Computed values

In experiments on TiO2 (phase not stated), the formation enthalpy is -3.246 eV/atom (298.15 K). TiO$_{2}$ (Pnma, orthorhombic) was studied in r²SCAN (remark: doubtful: it includes the strain energy of another functional's geometry), where its formation energy per atom equals -3.3 eV per atom.
Hg$_{4}$Zn$_{6}$Te$_{5}$SSe$_{4}$ (Pm, monoclinic) was studied in PBE, where its formation energy per atom equals -0.4 eV per atom.
Within PET-MAD-S 1.6 (machine-learned potential), In2AlGa3As6 (C2) is found to have a formation energy per atom of -0.4 eV per atom.
Within PBE, La$_{4}$AlFe$_{3}$O$_{12}$ (Im$\bar{3}$m, cubic) is found to have a formation energy per atom of -2.6 eV per atom.
When GaSb (F-43m) is measured, the formation enthalpy is -0.217 eV/atom (298 K). Within PBEsol, GaSb is found to have a formation energy per atom of -0.1 eV per atom.
AgCdIn (Fmmm, orthorhombic) was studied in AM05 (remark: doubtful: it includes the strain energy of another functional's geometry), where its formation energy per atom equals 0.0 eV per atom.
Within PBEsol, KNaBi$_{2}$Hf$_{4}$O$_{12}$ (Pmm2, orthorhombic) is found to have a formation energy per atom of -2.8 eV per atom.
Within LDA, HfGe$_{3}$O$_{8}$ (C2/m, monoclinic) is found to have a formation energy per atom of -2.5 eV per atom.
Ba$_{4}$SnPbO$_{8}$ (Cmmm, orthorhombic) was studied in PBEsol (remark: doubtful: it includes the strain energy of another functional's geometry), where its formation energy per atom equals -2.2 eV per atom.
Within PBE, MgSnGeO5 (Amm2) is found to have a formation energy per atom of -1.8 eV per atom.
Within WC, ScCu$_{2}$InO$_{4}$ (P$\bar{3}$m1, trigonal) (remark: doubtful: it includes the strain energy of another functional's geometry) is found to have a formation energy per atom of -1.8 eV per atom.
YRe$_{2}$SiC (Cmcm, orthorhombic) was studied in PBE, where its formation energy per atom equals -0.5 eV per atom.
Within RPBE, AlTaO$_{4}$ (C2/m, monoclinic) (remark: doubtful: it includes the strain energy of another functional's geometry) is found to have a formation energy per atom of -2.8 eV per atom.
Mg$_{2}$Zn$_{2}$CdO$_{5}$ (Cm, monoclinic) was studied in MACE-MPA-0 (machine-learned potential), where its formation energy per atom equals -1.9 eV per atom.
Within PBEsol, Pb3Sn3S3TeSe2 (Cm) is found to have a formation energy per atom of -0.5 eV per atom.
Within PBE+D3(BJ), ZrSn$_{3}$S$_{8}$ (P2/m, monoclinic) is found to have a formation energy per atom of -0.8 eV per atom.